[PBE+D3(BJ)] SnPtS2Se2 in C2/m, sheet, 2 layers: VBM depth below vacuum = 5.69 eV
[vdW-DF-cx] TiSi in Cmmm, (010) slab, d_slab = 6.3 Å: work function φ = 3.72 eV
[PBEsol] BaCO3 in C2/m, (100) slab, d_slab = 13.5 Å: E_surf = 0.36 J/m2
[PBE] ordered Ge1.5Si1.5N4 in P-6, Al at the Si position, substitution level 1/6 (remark: doubtful: the moment doesn't fit the electron count, so bands are partly filled on this k-mesh): net magnetic moment of the simulation cell (spin only) = 0.770 Bohr magnetons, maximum site-projected spin moment = 0.063 Bohr magnetons
[PBE+D3(BJ)] Mn2VSbTe5 in P3m1: magnetic moment = 1.28 μ_B/atom
[RPBE] TiSnS4 in P2/m (remark: doubtful: it includes the strain energy of another functional's geometry): E_f = -0.72 eV per atom
[PBEsol] delta′-Ti2N, (110) slab, d_slab = 10.2 Å: density of states at the Fermi energy = 0.765 states/eV per atom
[r2SCAN] BaSrTiSnO6 in Pmmm: computed VBM–CBM gap = 3.18 eV